crystal	system	theory	remark	⁶⁷Zn quadrupolar coupling constant C_Q [MHz]	electric field gradient asymmetry parameter
a-InGaZnO4	Zn atom (bonded to 4 O; 2.50 Å from the defect) at interstitial H (charge +1; as a hydroxyl; nearest metals Zn at 2.5 Å, Ga at 2.5 Å, In at 2.6 Å, Zn at 2.6 Å and In at 2.9 Å)	DFT-r2SCAN	such values missed their lab check; a learned potential made the glass; includes a lasting rearrangement of the glass	21.1	0.84